DFT-LDA predicts that Hf2FePt3 [R-3m] has an electronic DOS in a window of about ±0.2 eV centered on the Fermi energy of 0.949 states/eV per atom, a degree of spin polarisation around EF of -60.60 % and a largest local magnetic moment (spin contribution) of 1.957 Bohr magnetons.
revPBE predicts that BaSrRu2O6 [Imm2] has a mean atomic volume of 13 Å³ per atom.
PBE0 predicts that YGaN2 [P-4m2] (in the InGaN2 lattice) has a theoretical smallest valence-to-conduction band gap at the same k-point of 3.941 eV.
DFT (PBE) gives Heusler VNi2Sn [Fm-3m] (remark: not the ground state) a net magnetic moment μ of 0.2 Bohr magnetons per atom.